DFT results

Task: estimate the DFT-HSE06 result for V_Zr[0] (next to 1 S, 4 Se and 1 Te) in a sheet of Zr₃S₂Se₃Te (supercell of 27 atoms).
Answer: distance between the outermost atomic planes 3.520 Å, average displacement of first-nearest-neighbor atoms away from the defect site -0.298 Å and largest host-atom relaxation distance 2.291 Å

Q: What does DFT-r2SCAN give for Si_P in a sheet of MgPSe₃ (x_Si = 25%)?
A: The distance between the outermost atomic planes is 3.520 Å, the avg. dopant–NN distance (4 neighbors) is 2.244 Å and the areal strain based on area per atom is -0.195 %.

Task: estimate the DFT-PBEsol result for a (11-20) film of SrAl2H2 (about 14 Å thick, with O for the outermost H).
Answer: distance between the outermost atomic planes 11.96 Å and nearest-neighbor distance between a substituted site and the rest of the film 1.713 Å

Task: estimate the DFT-r2SCAN result for As_O in a sheet of germanium monoxide (x_As = 25%).
Answer: distance between the outermost atomic planes 3.086 Å, avg. dopant–NN distance (3 neighbors) 2.628 Å and areal strain based on area per atom -1.895 %

Task: estimate the DFT-HSE06 result for a neutral Te vacancy (site 2 of 4) in a sheet of WMo3Se4Te4 (72-atom cell).
Answer: distance between the outermost atomic planes 3.708 Å, average displacement of first-nearest-neighbor atoms away from the defect site -0.057 Å and largest host-atom relaxation distance 0.222 Å

Q: What does r²SCAN+D3(BJ) give for a 2D sheet of ThOHCl (R3̄m) (3-layer slab)?
A: The distance between the outermost atomic planes is 27.35 Å and the mean spacing of neighbouring layers is 10.07 Å.

Q: What does DFT-HSE06 give for S_In[0] (next to 1 Ga and 3 Se) in a sheet of ordered In₀.₇₅Ga₀.₂₅Se₀.₇₅S₀.₂₅ (supercell of 32 atoms)?
A: The distance between the outermost atomic planes is 5.547 Å, the average displacement of first-nearest-neighbor atoms away from the defect site is -0.066 Å and the largest host-atom relaxation distance is 0.713 Å.